wurtzite BP, (10-10) surface plane, 11.1 Å thick layer by RPBE → VBM depth below vacuum 4.96 eV
ordered Ge<sub>0.5</sub>Si<sub>0.5</sub>O<sub>2</sub> (space group #65), (010) surface plane, 6.1 Å thick layer by DFT-r2SCAN → VBM depth below vacuum 8.33 eV
W<sub>2</sub>MoS<sub>3</sub>Se<sub>3</sub>, sheet by DFT-PBE (remark: doubtful) → VBM depth below vacuum 5.32 eV
Cd<sub>2</sub>HgS<sub>2</sub>Se (space group #156), (11-20) surface plane, 6.4 Å thick layer by HSE06@PBE → VBM depth below vacuum 6.34 eV
corundum-type In2O3 (space group R-3c), (10-11) surface, 4.6 Å film by DFT-PBE → VBM depth below vacuum 5.86 eV [measured: In2O3 (Ia-3): ionisation energy = 8.15 eV]
Si<sub>2</sub>N<sub>2</sub>O, (110) film, t ≈ 9 Å, outermost N atoms replaced with As by DFT-PBEsol → VBM depth below vacuum 5.51 eV
ordered Mg<sub>0.5</sub>Zn<sub>0.5</sub>O (space group #156), (11-20) surface plane, 6.5 Å thick layer by DFT-PBE → VBM depth below vacuum 5.68 eV
GeSc<sub>2</sub>SeTe<sub>3</sub> (space group #44), (010) surface plane, 5.8 Å thick layer by DFT (LDA) → VBM depth below vacuum 4.91 eV
anatase-type ZrO<sub>2</sub> (space group #141), (100) surface plane, 4.0 Å thick layer by DFT-PBE → VBM depth below vacuum 7.10 eV
AlTaO<sub>4</sub> (space group #13), (001) surface plane, 4.9 Å thick layer by DFT-PBEsol → VBM depth below vacuum 6.84 eV
Hg2ZnTe3 (space group Imm2), (010) surface, 20.6 Å film by DFT-PBEsol → VBM depth below vacuum 4.97 eV
CdSnSeTe (space group #160), (11-20) surface plane, 4.3 Å thick layer by DFT-PBEsol → VBM depth below vacuum 5.08 eV
Y2HfGeO7 (space group Cm), (010) surface, 9.3 Å film by DFT-PBEsol → VBM depth below vacuum 5.78 eV
GeZrO<sub>4</sub> (space group #65), (100) surface plane, 9.8 Å thick layer by DFT-PBE → VBM depth below vacuum 7.42 eV
CaMgH<sub>4</sub> (space group #11), (100) surface plane, 5.8 Å thick layer by DFT (LDA) → VBM depth below vacuum 5.35 eV
Sr<sub>2</sub>TiSnO<sub>6</sub> (space group #87), (100) surface plane, 5.6 Å thick layer by PBE0 → VBM depth below vacuum 6.85 eV
zincblende GaSb, (110) surface plane, 13.2 Å thick layer by DFT-PBE → VBM depth below vacuum 4.50 eV [measured: ionisation energy = 4.76 eV (single crystal, (110) face, photoelectric threshold)]
Y2ScAlO6 (space group P-6m2), (11-20) surface, 3.5 Å film by DFT-r2SCAN → VBM depth below vacuum 6.14 eV
BN, sheet by DFT-PBE → VBM depth below vacuum 5.82 eV
ZrOSe (space group #129), (100) surface plane, 7.3 Å thick layer by HSE06@PBE → VBM depth below vacuum 5.55 eV
ordered MgS<sub>0.5</sub>Se<sub>0.5</sub> (space group #166), (11-20) surface plane, 5.6 Å thick layer by RPBE → VBM depth below vacuum 4.36 eV
ordered Sn<sub>0.25</sub>Ge<sub>0.75</sub>Te (space group #8), (010) surface plane, 6.3 Å thick layer by MS2 → VBM depth below vacuum 4.69 eV
InGa<sub>2</sub>As<sub>3</sub> (space group #156), (11-20) surface plane, 6.3 Å thick layer by DFT-PBE → VBM depth below vacuum 5.00 eV
Si<sub>2</sub>CGe (space group #31), (100) surface plane, 6.7 Å thick layer by DFT-PBE → VBM depth below vacuum 4.97 eV